First-principles data

- In6Ga (space group P4/mmm, #123): r2SCAN magnetic moment 0.00 Bohr magnetons per atom
- Be3SiAs2Te2 (space group P-4m2), temperature: 300: r2SCAN lattice thermal conductivity along the c axis at 300 K (BTE, r2SCAN) 41.49 W/mK, r2SCAN isotope effect P = (κ_pure − κ_nat)/κ_nat on the lattice thermal conductivity at 300 K 35.2 %
- BaLaNbVO6 (space group I-4, #82): r2SCAN density ρ 6.56 g/cm³, cohesive energy 6.59 eV atom⁻¹
- LiGe (space group P4/mmm, #123), (1 1 2) surface: r2SCAN work function 3.84 eV
- Ga2AlP3 (space group P3m1): r2SCAN magnetic moment 0.00 Bohr magnetons per atom
- c-Zr3N4 (space group I-43d): r2SCAN high-frequency dielectric constant ε_∞ (r2SCAN) 11.26
- NaTaNb2O5F6 (space group C2/c, #15), (0 0 1) surface: r2SCAN surface energy 0.25 J/m2
- Fe2RuTe3Se3 (space group Pmn2_1, #31): Meep, on r2SCAN+rVV10 with the gap of HSE06 pass-axis transmittance of the wire grid at 365 nm 58 %
- Ca5Ti4O13 (space group Cmc2_1, #36): r2SCAN (remark: without LO-TO splitting) top zone-centre optical mode 810 cm⁻¹
- H4BN (space group Amm2): r2SCAN+rVV10 density ρ 1.00 g/cm³, formation energy with respect to competing phases 61 meV per atom, cohesive energy 3.82 eV atom⁻¹ [lab value: H4BN (orthorhombic): density 0.95 g/cm³ (298 K, calculated from lattice parameters)]
- BeAl4B7 (space group P-6m2, #187): r2SCAN enthalpy of formation 0.01 eV atom⁻¹
- KTlRe2O8 (space group Pmn2_1, #31): r2SCAN compression modulus 23 GPa
- In3AsSe3 (space group Cm, #8): r2SCAN's bands fitted to HSE06's (with spin-orbit coupling) E_g of the adopted band structure in HSE06 with spin-orbit interaction 0.91 eV
- Li2MgGa4 (space group P6_3/mmc, #194): r2SCAN compression modulus 56 GPa
- Zr2Rh (space group I4/mmm, #139), spin-orbit: if heavy: r2SCAN r2SCAN resistivity of a square wire of width 8 nm at 300 K, including any spin-orbit correction 44.8 μΩ cm
- LaPtAl3 (space group I4mm): r2SCAN spectral bandwidth of optical hyperbolicity 0.00 eV, C* value in CIELAB colour space 5, L* 79, a* (+ red, − green) 4, yellowness (b*) 4, minimum plasma energy over polarizations 4.12 eV
- NaBa2Cu3S5 (space group C2/m): r2SCAN, harmonic one-dimensional root-mean-square displacement of barium at 298 K from r2SCAN 0.100 angstrom
- PdAuAl2 (space group Fm-3m, #225): r2SCAN average volume per atom 15.0 Å³/atom
- Sr2CuNiO4 (space group Amm2, #38): r2SCAN+U computed minimum direct band gap 1.26 eV
- Ca2SbI (space group R3m): rev-vdW-DF2 magnetic moment 0.00 Bohr magnetons per atom
- Ag3Au2In (space group C2/m, #12): G0W0 from r2SCAN G0W0 electron lifetime at 2 eV 16.2 fs, λ_IMFP of electrons at an energy of 2 eV (G0W0) 17.5 nm, λ_IMFP of electrons at an energy of 5 eV (G0W0) 4.2 nm, inelastic lifetime τ of 2 eV holes in the G0W0 approximation 16.3 fs, hole IMFP at 2 eV (G0W0) 16.5 nm
- Ti3SnO8 (space group Immm), (010) surface: r2SCAN+rVV10 valence band maximum below the vacuum level 8.02 eV
- wurtzite boron phosphide (space group P6_3mc, #186): r2SCAN+rVV10 density ρ 2.98 g/cm³, cohesive energy 5.41 eV atom⁻¹ [lab value: BP (F-43m): cohesive energy 984 kJ/mol (heats of formation); BP (sphalerite, F-43m): density 2.9 g/cm³ (low-temperature form)]
- K8Ag4InAl3As8 (space group P222, #16): DD-r2SCANH with spin-orbit coupling computed bandgap 1.56 eV
- LuSi3O (space group P-3m1), temperature: 300: Boltzmann equation in r2SCAN+rVV10 mean κ_lat at T = 300 K obtained by solving the phonon Boltzmann equation with r2SCAN force constants 15.87 W/mK, smallest principal value of the lattice thermal conductivity tensor at 300 K from r²SCAN with van der Waals interactions 4.51 W/mK, κ_L,max/κ_L,min (r2SCAN+vdW, 300 K) 4.8, average frequency-normalised phonon broadening at 300 K from r2SCAN including dispersion interactions 0.9 %, off-diagonal fraction κ_OD/κ_L at 300 K (BTE, r2SCAN) 1.74 %
- NaCuSn2Te2Se (space group P6_3mc, #186): HSEsol average volume per atom 26.8 Å³/atom
- ZrTaCN (space group P4/nmm, #129): r2SCAN density ρ 10.66 g/cm³, cohesive energy 7.77 eV atom⁻¹, DOS at the Fermi level 0.347 per eV per atom
- Pd4O2BrCl3 (space group Imm2, #44): r2SCAN average volume per atom 20.3 Å³/atom
- LiCa3Ni4H12 (space group Im-3m, #229): r2SCAN average volume per atom 8.2 Å³/atom
- IrAlSi (space group Cmce, #64), (2 2 1) surface: r2SCAN surface energy 1.86 J/m2
- KBaTiNbO6 (space group R3m, #160): r2SCAN static ε_r 42.1
- VMn5Al2Si10 (space group C2, #5): r2SCAN computed bandgap 0.09 eV